formula	space group	system	method	remark	result
Sc4SiS3	I4/mmm	interstitial Ge	r²SCAN	with one S atom pushed out of its site	binding energy of an extra germanium atom to the host lattice -4.23 eV; change in cell volume induced by one extra germanium atom 32.9 Å^3
NaMg4P3	R-3m	interstitial Ge	r²SCAN	with the framework broken	binding energy of an extra germanium atom to the host lattice -2.46 eV